Computed values

Zr5Pb3Te in P63/mcm, Hf substituting for Zr (8-fold site), 1 in 20
functional: r²SCAN+SOC
mean density of states in a window of roughly ±0.4 eV centred on E_F: 0.472 states/eV per atom

La2NiAgZn(001) in P2_1/m, slab thickness = 20.7 Å
functional: HSE06
mean density of states in a window of roughly ±0.2 eV centred on E_F: 0.598 states/eV per atom

GST124 in R3m, substitutional palladium on the germanium site, 1 out of 7
functional: PBE0
remark: doubtful
theoretical widest DOS gap near the Fermi level E_F: 0.784 eV
theoretical HOMO-LUMO gap: 0.784 eV

La2Ag3Cu2 in C2/m, neutral lanthanum-site vacancy, 28-site supercell
functional: r2SCAN
mean density of states in a window of roughly ±0.4 eV centred on E_F: 0.551 states/eV per atom

Ba2AuP(110) in Fm-3m, slab thickness = 13.8 Å
functional: LDA
ionization potential (IP): 3.27 eV

Mg6Y2Zr(11-20) in P6/mmm, slab thickness = 8.9 Å
functional: r²SCAN+rVV10
vacuum work function: 3.83 eV

YIn2Sc3Pd6 in Immm
functional: PET-MAD-S 1.6 (machine-learned potential)
volume per atom: 18.2 Å3/atom

Y3MnAl3Si2 in P-62m
functional: SevenNet-0 (machine-learned potential)
stiffness matrix element C44: 43.53 GPa
maximum zone-centre vibrational frequency of the computational cell: 243.1 cm^-1
VRH Poisson's ratio: 0.310
polycrystalline longitudinal elastic wave velocity v_l: 5.055 km/s
transverse wave speed c_T in a polycrystalline solid: 2.652 km/s
Debye temperature derived from elastic moduli: 329.7 K